DFT results

La–Ge co-doped polar o-phase Hf0.5Zr0.5O2 (Pca2_1) with La on 6.25% and Ge on 3.12% of cation sites, compensated by vacancies on 1.56% of O sites, stress-free, single Zr15Hf14La2GeO63 special quasirandom structure, collective polarization reversal through the Pbcm intermediate with oxygen crossing the cation planes; r2SCAN+rVV10; mean anion displacement between the two polarization states, relative to the cations: 0.746 angstrom; Z* of an anion averaged over its travel: -2.03 e
wurtzite-structure GaN containing 25 at.% magnesium and 25 at.% hafnium relative to total cations, stress-free, single Ga24Mg12Hf12N48 special quasirandom structure, collective polarization reversal through the hexagonal-BN-like intermediate; r2SCAN+rVV10; mean anion displacement between the two polarization states, relative to the cations: 1.134 angstrom; Z* of an anion averaged over its travel: -3.01 e
wurtzite AlN with 16.7% In on the cation sublattice, film orientation (0001), biaxial strain +1%, one Al40In8N48 SQS, switching path: uniform, via layered hexagonal; r2SCAN+rVV10; mean anion displacement between the two polarization states, relative to the cations: 1.182 angstrom; Z* of an anion averaged over its travel: -3.00 e
polar orthorhombic (Pca21) ZrO2 with Mg on 3.12% of the cation sites and compensating vacancies on 1.56% of the O sites, (001) thin film, in-plane biaxial strain +3%, one Zr31MgO63 quasirandom supercell, homogeneous ferroelectric switching along the Pbcm path in which O²⁻ penetrates the cation planes; r2SCAN+rVV10; mean anion displacement between the two polarization states, relative to the cations: 0.783 angstrom; Z* of an anion averaged over its travel: -2.07 e
cation-codoped polar orthorhombic ZrO2 containing Y (6.25% of cation sites) and Nb (6.25% of cation sites), zero stress, one Zr28Y2Nb2O64 SQS supercell, coherent switching path through the t-phase; r2SCAN+rVV10; mean anion displacement between the two polarization states, relative to the cations: 0.569 angstrom; Z* of an anion averaged over its travel: -1.98 e
polar orthorhombic (Pca21) HfO2 with Dy on 6.25% of the cation sites and compensating vacancies on 1.56% of the O sites, stress-free, one quasi-random Hf30Dy2O63 cell, uniform polarization reversal with oxygen crossing the cation planes, through Pbcm; r2SCAN+rVV10; mean anion displacement between the two polarization states, relative to the cations: 0.701 angstrom; Z* of an anion averaged over its travel: -2.03 e
wurtzite-structure GaN containing 12.5 at.% zinc and 12.5 at.% silicon relative to total cations, stress-free, single Ga36Zn6Si6N48 special quasirandom structure, collective polarization reversal through the hexagonal-BN-like intermediate; r2SCAN+rVV10; mean anion displacement between the two polarization states, relative to the cations: 1.270 angstrom; Z* of an anion averaged over its travel: -2.97 e
wurtzite GaN with La on 33.3% of the cation sites, (0001) film at +1% biaxial strain, one quasi-random Ga32La16N48 cell, uniform polarization reversal through the layered hexagonal structure; r2SCAN+rVV10; mean anion displacement between the two polarization states, relative to the cations: 1.256 angstrom; Z* of an anion averaged over its travel: -3.01 e